Computed values

1. Ge–H bond cleavage in Ge(OH)3-H by HF in aqueous solution, 3 extra explicit H2O, [etchant] = 1 M, associative alternative to the lowest pathway found: PBE0-D3(BJ)/SMD//B3LYP-D4 (remark: this method missed its lab check; ωB97M-V's barriers for Ge and SiGe are far above those from measured etch rates) ΔG‡ at 25 °C (maximum rise in G from the reactants or any prior minimum) 122.0 kJ/mol
2. Mo–O hydrolysis (cluster: MoO2(OH)-OMoO2OH, model for: MoO3, reagent and solvent: water), +3 explicit H2O, pure H2O, hydrolysis: ωB97M-V/SMD//B3LYP-D4 (remark: this method missed its lab check; rough, as its top isn't a saddle; the metal has fewer neighbors than in many solids, so may react far more easily than its film; the metal may hold too few waters; ωB97M-V's barriers on metals are below measured ones; forms with a further bridge, which can be much lower, were left out) ΔG‡ at 25 °C (maximum rise in G from the reactants or any prior minimum) 25.4 kJ/mol, log10 of the reaction rate per bond in 1/s from the Eyring equation for pure water at 25 °C 8.3
3. the aqueous cleavage of the Ge-Si bond of Ge(SiH3)(OH)2-SiH3 (a cluster model of SiGe) by HF2⁻, 4 further explicit waters, etchant at 1 mol/L, direct path with no adduct: PBE0-D3(BJ)/SMD//B3LYP-D4 (remark: this method missed its lab check; ωB97M-V's barriers for Ge and SiGe are far above those from measured etch rates) ΔG‡ at 25 °C (maximum rise in G from the reactants or any prior minimum) 130.1 kJ/mol, log10 of the reaction rate per bond in 1/s from the Eyring equation at 25 °C with 1 M etchant -10.0
4. the aqueous cleavage of the Si-O bond of Si(OSiH3)2F-OSiH3 (a cluster model of SiO2) by water (helped by NH3), 3 further explicit waters, etchant at 1 mol/L, associative path: ωB97M-V/SMD//B3LYP-D4 (remark: this method missed its lab check) ΔG‡ at 25 °C (maximum rise in G from the reactants or any prior minimum) 54.8 kJ/mol, log10 of the reaction rate per bond in 1/s from the Eyring equation at 25 °C with 1 M etchant 3.2, log_10 of the per-bond second-order Eyring rate constant (M⁻¹ s⁻¹) at 25 °C in the dilute limit 3.2
5. aqueous oxidation of the Si-Si bond of Si(SiH3)(OH)2-SiH3 (a cluster model of silicon) by H2O2 with F⁻, multi-step oxidation pathway, 3 extra explicit waters, 1 mol L⁻¹ pre-associated etchant: ωB97M-V/SMD//B3LYP-D4 (remark: this method missed its lab check) ΔG‡ at 25 °C (maximum rise in G from the reactants or any prior minimum) 58.6 kJ/mol, per-bond log10 TST rate (rate in s⁻¹) for 1 M preassociated etchant at T = 25 °C 2.5
6. Si–O bond cleavage in Si(OH)3-OSi(OH)3 (a cluster model of SiO2) by aqueous F⁻ in the presence of NH4⁺, 3 extra explicit H2O, [preassociated etchant] = 1 M, associative mechanism: PBE0-D3(BJ)/SMD//B3LYP-D4 (remark: this method missed its lab check) ΔG‡ at 25 °C (maximum rise in G from the reactants or any prior minimum) 57.2 kJ/mol, per-bond log10 TST rate (rate in s⁻¹) for 1 M preassociated etchant at T = 25 °C 2.8
7. the aqueous cleavage of the Si-O bond of Si(OH)2F-OSiH3 (a cluster model of SiO2) by acid hydrolysis with H3O⁺, 3 further explicit waters, etchant at 1 mol/L, associative path: ωB97M-V/SMD//B3LYP-D4 (remark: this method missed its lab check; probably too high, as the hydronium must stay beside the bond) ΔG‡ at 25 °C (maximum rise in G from the reactants or any prior minimum) 85.7 kJ/mol, log10 of the reaction rate per bond in 1/s from the Eyring equation at 25 °C with 1 M etchant -2.2, log_10 of the per-bond second-order Eyring rate constant (M⁻¹ s⁻¹) at 25 °C in the dilute limit -2.2
8. aqueous-phase scission of the silicon–nitrogen bond in Si(NH2)3-N(CH3)2 (a molecular model for SiCN) by HF, 1 M etchant, 3 more waters treated explicitly, associative channel: PBE0-D3(BJ)/SMD//B3LYP-D4 (remark: this method missed its lab check; ωB97M-V's Si-N barriers are far below those from measured etch rates) ΔG‡ at 25 °C (maximum rise in G from the reactants or any prior minimum) 31.4 kJ/mol, log10 of the reaction rate per bond in 1/s from the Eyring equation at 25 °C with 1 M etchant 7.3
9. Si(CH2SiH3)(OH)2–NHSiH3 + H3O⁺(aq) (Si–N acid hydrolysis, SiCN cluster model), 3 extra explicit H2O, [etchant] = 1 M, associative alternative to the lowest pathway found: PBE0-D3(BJ)/SMD//B3LYP-D4 (remark: this method missed its lab check; ωB97M-V's Si-N barriers are far below those from measured etch rates) ΔG‡ at 25 °C (maximum rise in G from the reactants or any prior minimum) 45.3 kJ/mol
10. wet-etch step in which aqueous H2O2 breaks the Ge-O bond of the GeO2 cluster model GeCl2(OH)-OGeH3 while keeping its own O-O bond, 1 M etchant, 3 more waters treated explicitly, associative channel: PBE0-D3(BJ)/SMD//B3LYP-D4 (remark: this method missed its lab check) ΔG‡ at 25 °C (maximum rise in G from the reactants or any prior minimum) 56.5 kJ/mol, log10 of the reaction rate per bond in 1/s from the Eyring equation at 25 °C with 1 M etchant 2.9
11. Si(OSiH3)(OH)2–OSiH3 + H3O⁺(aq) (Si–O acid hydrolysis, SiO2 cluster model), 3 extra explicit H2O, [etchant] = 1 M, associative alternative to the lowest pathway found: DLPNO-CCSD(T)/CBS//B3LYP-D4 plus ωB97M-V/SMD solvation (remark: this method missed its lab check; probably too high, as the hydronium must stay beside the bond) ΔG‡ at 25 °C (maximum rise in G from the reactants or any prior minimum) 95.6 kJ/mol
12. Si(OSiH3)3–OSiH3 + H3O⁺(aq) (Si–O acid hydrolysis, SiO2 cluster model), associative pathway, second alternative to the lowest one located, 3 additional explicit waters, etchant concentration 1 mol/L: LC-ωPBE-D3(BJ)/SMD//B3LYP-D4 (remark: this method missed its lab check; probably too high, as the hydronium must stay beside the bond) ΔG‡ at 25 °C (maximum rise in G from the reactants or any prior minimum) 100.5 kJ/mol
13. aqueous cleavage of the Si-N bond of Si(NH2)2-NH in the ring Si(NH2)2NH(SiH2NH)2 (a cluster model of silicon nitride) by F⁻, 1 M etchant, 3 more waters treated explicitly, associative channel: r2SCAN-D4/SMD//B3LYP-D4 (remark: this method missed its lab check; ωB97M-V's Si-N barriers are far below those from measured etch rates) ΔG‡ at 25 °C (maximum rise in G from the reactants or any prior minimum) 69.7 kJ/mol, log10 of the reaction rate per bond in 1/s from the Eyring equation at 25 °C with 1 M etchant 0.6
14. aqueous oxidation of the Si-H bond of Si(OSiH3)(SiH3)2-H (a cluster model of silicon's native oxide) by H2O2, multistep oxidation in 1 M etchant with 3 extra explicit solvent waters: r2SCAN-D4/SMD//B3LYP-D4 (remark: this method missed its lab check) ΔG‡ at 25 °C (maximum rise in G from the reactants or any prior minimum) 75.2 kJ/mol, log10 of the reaction rate per bond in 1/s from the Eyring equation at 25 °C with 1 M etchant -0.4
15. wet-etch step in which aqueous F⁻ breaks the Si-C bond of the SiC or SiCO model cluster SiF3-CH(SiH3)2, 1 M etchant, 3 more waters treated explicitly, associative channel: ωB97M-V/C-PCM//B3LYP-D4 (remark: this method missed its lab check) Gibbs free energy of activation ΔG‡ at 25 °C for the greatest climb from the reactants or any previously reached minimum (whether or not on the path) 115.8 kJ/mol, log10 of the reaction rate per bond in 1/s from the Eyring equation at 25 °C with 1 M etchant -7.5
16. the aqueous cleavage of the Si-O bond of Si(CH3)3-OSiH3 (a cluster model of a low-k organosilicate) by NH2O⁻, 3 further explicit waters, etchant at 1 mol/L, associative path: ωB97M-V/SMD//B3LYP-D4 (remark: this method missed its lab check) ΔG‡ at 25 °C (maximum rise in G from the reactants or any prior minimum) 53.9 kJ/mol, log10 of the reaction rate per bond in 1/s from the Eyring equation at 25 °C with 1 M etchant 3.4, log_10 of the per-bond second-order Eyring rate constant (M⁻¹ s⁻¹) at 25 °C in the dilute limit 3.4